Si₃N₄ on (11̄00)-oriented GaN, N atom (bonded to 4 Ga at 1.95 to 2.00 Å; 1.6 Å into the GaN from the interface) in a stack | r2SCAN ΔSCF on HSE06 geometries (remark: atoms' shifts narrowly missed their lab check; one small model of the interface) | N 1s CLS vs. mean BE inside GaN -0.05 eV
Si (space group Fd3̄m, #227), cleavage fracture on (211) planes, a cut that shares one atomic plane's atoms between the two sides, reconstructed in a cell of 3.85 × 18.84 Å | r2SCAN+rVV10 on r2SCAN geometries (remark: not checked against measurements; may depend on the slab's thickness; the slab may have begun to change phase, so it may depend on the thickness) | relaxed cleavage energy (sum over both faces, most stable structure found in r2SCAN) 3.35 J/m^2
cubic In₂O₃, chlorine-on-oxygen substitution (Cl_O), defects of charge +1 at 1 × 10²⁰ cm⁻³, no scattering by free electrons or holes | PBEsol (partly with r2SCAN force constants) + T-matrix and Boltzmann transport (remark: the same calculation in r2SCAN missed its lab check on dopants that give free carriers; the defect's scattering is probably a little low) | phonon thermal conductivity k_ph at 300 K for a Casimir length of 20 nm 3.34 W/(m K) | phonon thermal conductivity k_ph at 300 K for a Casimir length of 100 nm 5.43 W/(m K) | phonon thermal conductivity k_ph at 300 K for a Casimir length of 1000 nm 9.10 W/(m K)
H interstitial near the m-HfO₂(001)/a-SiO₂ interface, distance to interface 2 = 3.4 Å, in a-SiO₂, CN(O) = 1 at q = +1, CN(Si) = 1 at q = -1 | HISS (remark: one site in one model; its depth differs with its charge; the same calculation in HSE06 missed its lab check) | CTL (+1/-1) relative to the m-HfO₂ VBM 4.73 eV
AlN in the B4 (wurtzite) structure, (0001) film, biaxial in-plane strain of +3% | DFT-LDA (remark: not checked against measurements) | lattice constant a 3.181 angstrom | lattice parameter c 4.844 angstrom
rock-salt MgO with 2 Be for Mg in 16 formula units, one quasi-random cell, (001) film at +1% biaxial strain, space group P1, pseudocubic axes a ≤ b | DFT-LDA (remark: the same calculation in r2SCAN+rVV10 missed its lab check; r2SCAN+rVV10 missed a lab check of how strain shifts anatase's soft mode) | soft-mode wavenumber along a 447 1/cm | soft TO mode frequency for E ∥ b 392 1/cm | soft phonon frequency for polarization along c 450 1/cm | soft-mode dielectric strength normalised to the sum over all polar phonons (E ∥ a) 0.06 | fractional soft-mode contribution to ε_ion along b 0.31 | soft-mode share of the c-axis lattice permittivity 0.11
In-Ga-Zn oxide (amorphous, 5:1:6 metal atomic ratio), In atom (bonded to 6 O; 2.53 Å from the defect) at interstitial H (charge -1; as a hydroxyl; nearest metals In at 2.2 Å, Zn at 2.4 Å, Zn at 2.5 Å, In at 2.5 Å and In at 2.9 Å) | LAK on r2SCAN geometries (remark: such values missed their lab check, which had only other elements; a learned potential made the glass; metals trap two of the electrons, and in HSE06 such forms are almost never as stable as charge +1; includes a lasting rearrangement of the glass) | ¹¹⁵In NMR quadrupolar coupling parameter C_Q -177 MHz
quartz (SiO₂) (space group P3₂21, #154), nitrogen–copper complex (N_O–Cuᵢ), charge -1, spin 1/2, about C1 symmetry, nucleus: O with 2 Si at 1.61 to 1.62 Å, 3.11 Å from the atom with the most spin | HSE06 hybrid DFT (remark: this charge is never the stable one) | smallest-magnitude principal value of the ¹⁷O hyperfine tensor -7.06 MHz | intermediate-magnitude principal value of the ¹⁷O hyperfine tensor -7.12 MHz | ¹⁷O HFC principal value A_ii (greatest in magnitude) -10.0 MHz | core spin-polarisation contribution to A_iso(¹⁷O) 0.46 MHz